Calculated properties

## initially bare monoclinic HfO2(-111), after adsorbing 5.3 HCl per nm², reaction HCl(g) → HCl(surface, split or whole), 1.31 nm² cell
r²SCAN+rVV10 results
remark: not checked against measurements; a rebuilt layer, which a real surface needn't reach
mean reaction energy (from zero up to this coverage): -1.72 eV
mean reaction energy (from 3.1 per nm² up to this coverage): -1.34 eV

## AlN(10-10), with one NH2 on each top Al and one H on each top N, after adsorbing 2.2 HCl per nm², reaction HCl(g) → HCl(surface, split or whole), 0.93 nm² cell
r²SCAN+rVV10 results
remark: not checked against measurements
mean reaction energy (from zero up to this coverage): -1.69 eV
mean reaction energy (from 1.1 per nm² up to this coverage): -1.78 eV

## rearranged form of fluorinated rutile TiO2(110), with terminal F and bridging F, after replacing 0.9 O per nm² by 2 F each, reaction O(surface) + F2(g) → 2 F(surface) + 1/2 O2(g), 1.15 nm² cell
r²SCAN+rVV10 results
remark: not checked against measurements; sensitive to the slab's thickness
mean reaction energy (from zero up to this coverage): -4.35 eV

## β-Si₃N₄ (10-10) facet modified from the bare state by swapping out 2 N for 3 O at a coverage of 0.8 swaps per nm², reaction 2 N(surface) + 3 H2O(g) → 3 O(surface) + 2 NH3(g), 1.32 nm² cell
HSE06//r²SCAN+rVV10 results
remark: not checked against measurements; a rebuilt layer, which a real surface needn't reach
mean reaction energy (from zero up to this coverage): -6.98 eV

## copper (110) surface, bare before adsorption, with 16.7 × 10¹⁴ F atoms/cm² adsorbed, reaction 1/2 F2(g) → F(surface), 0.72 nm² cell
rev-vdW-DF2//r²SCAN+rVV10 results
remark: r2SCAN+rVV10 missed its lab check; a rebuilt layer, which a real surface needn't reach
mean reaction energy (from zero up to this coverage): -2.64 eV
mean reaction energy (from 11.2 per nm² up to this coverage): -2.32 eV

## initially bare Mo(110), after adsorbing 1.2 Cl per nm², reaction HCl(g) → Cl(surface) + 1/2 H2(g), 0.84 nm² cell
r²SCAN+rVV10 results
remark: this method missed its lab check
mean reaction energy (from zero up to this coverage): -2.31 eV

## I-covered RuAl(110) at a coverage of 1.0 I atoms/nm², starting from the clean surface, reaction HI(g) → I(surface) + 1/2 H2(g), 1.00 nm² cell
rev-vdW-DF2//r²SCAN+rVV10 results
remark: r2SCAN+rVV10 missed its lab check; its electronic state is in doubt; r2SCAN+rVV10's magnetism here may be an artefact
mean reaction energy (from zero up to this coverage): -2.12 eV

## Si₀.₅Ge₀.₅(100)-(2×1) precovered with 1 ML Cl (one per dimer atom), after adsorptive uptake of 6.5 O/nm², reaction H2O(g) → O(surface) + H2(g), 1.23 nm² cell
rev-vdW-DF2//r²SCAN+rVV10 results
remark: r2SCAN+rVV10 missed its lab check on metals; a rebuilt layer, which a real surface needn't reach; one random arrangement of the alloy
mean reaction energy (from zero up to this coverage): -1.31 eV

## rearranged model of amorphous InGaZnO₄ with OH termination in which bromine replaces 5.2 OH groups per square nanometer, reaction OH(surface) + HBr(g) → Br(surface) + H2O(g), 1.16 nm² cell
r²SCAN+rVV10 results
remark: not checked against measurements; a rebuilt layer, which a real surface needn't reach; one patch of a glass that a learned potential made
mean reaction energy (from zero up to this coverage): -0.66 eV
mean reaction energy (from 3.4 per nm² up to this coverage): -0.34 eV

## H-terminated Si(111) (one H per top Si atom) with 0.9 H per nm² replaced by Cl, reaction H(surface) + HCl(g) → Cl(surface) + H2(g), 1.15 nm² cell
r²SCAN+rVV10 results
remark: this method missed its lab check on metals
mean reaction energy (from zero up to this coverage): -0.88 eV

## hydroxylated α-cristobalite SiO₂(101) with 4.9 single silanols per nm², after adsorption of 2.5 HF per nm², reaction HF(g) → HF(surface, split or whole), 1.63 nm² cell
RPBE//r²SCAN+rVV10 results
remark: not checked against measurements
mean reaction energy (from zero up to this coverage): -0.78 eV
mean reaction energy (from 1.2 per nm² up to this coverage): -0.76 eV

## initially bare amorphous Al₂O₃ surface after substitution of 2 Cl for each of 7.2 O atoms per nm², reaction O(surface) + Cl2(g) → 2 Cl(surface) + 1/2 O2(g), 1.11 nm² cell
rev-vdW-DF2//r²SCAN+rVV10 results
remark: not checked against measurements; a rebuilt layer, which a real surface needn't reach; one patch of a glass that a learned potential made
mean reaction energy (from zero up to this coverage): 0.11 eV

## initially bare bixbyite In2O3(111), after adsorbing 0.6 HBr per nm², reaction HBr(g) → HBr(surface, split or whole), 1.78 nm² cell
RPBE//r²SCAN+rVV10 results
remark: not checked against measurements
mean reaction energy (from zero up to this coverage): -2.06 eV

## initially clean Ge(100)-p(2×2) with buckled dimers after adsorption of 3.1 Br atoms per nm², reaction 1/2 Br2(g) → Br(surface), 1.28 nm² cell
RPBE//r²SCAN+rVV10 results
remark: r2SCAN+rVV10 missed its lab check on metals
mean reaction energy (from zero up to this coverage): -1.52 eV
mean reaction energy (from 1.6 per nm² up to this coverage): -1.49 eV

## hydroxylated wurtzite ZnO(0001), with 5.6 bridging OH per nm², after replacing 1.8 OH per nm² by Cl, reaction OH(surface) + 1/2 Cl2(g) → Cl(surface) + 1/2 O2(g) + 1/2 H2(g), 1.08 nm² cell
rev-vdW-DF2//r²SCAN+rVV10 results
remark: not checked against measurements; a rebuilt layer, which a real surface needn't reach; the polar slab has an unscreened field
mean reaction energy (from zero up to this coverage): 0.48 eV

## aluminum (100) surface, bare before adsorption, with 0.8 × 10¹⁴ F atoms/cm² adsorbed, reaction 1/2 F2(g) → F(surface), 1.27 nm² cell
r²SCAN+rVV10 results
remark: this method missed its lab check
mean reaction energy (from zero up to this coverage): -4.39 eV

## single-layer MoS₂ after substitution of 5.7 S/nm² by O, reaction S(surface) + 1/2 O2(g) → O(surface) + 1/2 S2(g), 1.40 nm² cell
RPBE//r²SCAN+rVV10 results
remark: not checked against measurements
mean reaction energy (from zero up to this coverage): -0.57 eV

## hydroxylated monoclinic ZrO2(-111), with 4.5 bridging OH per nm², after adsorbing 4.5 HCl per nm², reaction HCl(g) → HCl(surface, split or whole), 1.33 nm² cell
rev-vdW-DF2//r²SCAN+rVV10 results
remark: not checked against measurements; a rebuilt layer, which a real surface needn't reach
mean reaction energy (from zero up to this coverage): -1.41 eV
mean reaction energy (from 3.0 per nm² up to this coverage): -1.13 eV

## hydroxylated bixbyite Y₂O₃ (111) surface, bridging OH density 3.1 nm⁻², following replacement of 0.5 OH nm⁻² by Cl, reaction OH(surface) + HCl(g) → Cl(surface) + H2O(g), 1.94 nm² cell
(RPA+rSE)@PBEsol//r²SCAN+rVV10 results
remark: not checked against measurements; rSE may overbind here
mean reaction energy (from zero up to this coverage): -0.97 eV